| formula | symmetry | system | functional | calculated energy band gap [eV] | expt. |
|---|---|---|---|---|---|
| cubic ordered GaP0.75As0.25 | P-43m | in the Ga4P3Sb lattice | TASK | 2.2 | GaP0.75As0.25 (alloy, F-43m): band gap 2.12 eV (300 K, indirect, single-crystal epitaxial film, optical measurement) |
| chalcopyrite CuBSe2 | - | uniaxial strain ∥ [001]: -4.5% | revTPSS | 1.2 | - |
| orthorhombic SiSeS | I2_12_12_1 | - | HSE12 | 3.9 | - |
| InGa2Al2N5 | Imm2 | - | MGGAC | 2.2 | - |